DFT results

formula	system	theory	remark	result
gaseous bis(cyclopentadienyl)magnesium (MgCp2)	Mg atom (bonded to 10 C), isolated molecule	PBEsol ΔSCF on r2SCAN+rVV10 geometries	its lab check passed, but lacked some of these elements; its calibration, in a metal, may not carry over	Mg 2p3/2 core-electron binding energy (CEBE) relative to vacuum after calibration to a single measured line 56.50 eV
MnP-type MoAs	after r2SCAN structural relaxation, unit cell with b < a < c	HSE06 hybrid DFT	-	average carrier speed at the Fermi level 4.53 ×10⁵ m/s
non-crystalline AlF₃	reaction Al* + 3 F* + 2 Hacac(g) → Al vacancy + AlF(acac)2(g) + 2 HF(g) at a top Al atom (originally bonded to 5 F), 1.39 nm² slab cell	r2SCAN+rVV10	this method missed its lab check on which materials etch; one site of one small amorphous model	overall reaction energy per removed atom 3.28 eV
alpha-cristobalite SiO₂ (101) surface, single silanol coverage 4.9 /nm²	reaction O-HfCl3* + MeNH2 → O-HfCl2(NHMe)* + HCl (co-reactant's ligand exchange; following O-H* + HfCl4 → O-HfCl3* + HCl; the grafted Hf is bonded to one O and one OH of the surface), in-plane supercell area 1.63 nm²	r2SCAN+rVV10	not checked against measurements	E_ads of the unreacted molecule (negative = bound) -1.36 eV; energy change on going from the separated reactants to the separated products 0.90 eV; E_rxn at the most stable site found (separated products vs. separated reactants) 0.77 eV; product-complex energy relative to the separated reactants (products adsorbed, not yet desorbed) 0.57 eV; energy needed to release the adsorbed product into the gas phase 0.32 eV
gaseous HfCp(NMe2)2⁻	anion of: (cyclopentadienyl)bis(dimethylamido)hafnium	ωB97M-V//ωB97X-D3(BJ)	more diffuse functions might bind the anion more; the ion is at best metastable	GS spin multiplicity 1
N at the Σ5 (210)[001] symmetric tilt grain boundary in fcc Rh	interstitial, 6.19 solute atoms per nm²	PBEsol + Landauer transport	the same calculation in r2SCAN missed its lab check on pure metals' clean boundaries	ΔRA relative to the clean boundary 0.319 fΩ m²; specific resistance (resistance × area) 0.637 fΩ m²; mean electron reflection probability 59.9 %; G/A (Landauer) 0.9403 ×10¹⁵ S/m²
Mg-Zr co-doped wurtzite AlN with 8.33% Mg and 8.33% Zr on the cation sites	(0001) film, εxx = εyy = -2%, single SQS cell (Al₄₀Mg₄Zr₄N₄₈)	r2SCAN meta-GGA	not checked against measurements	a-axis length 3.114 angstrom; c 5.084 angstrom
NiAs-type PdSb	r2SCAN-relaxed structure	HSE06 hybrid DFT	-	average carrier speed at the Fermi level 11.3 ×10⁵ m/s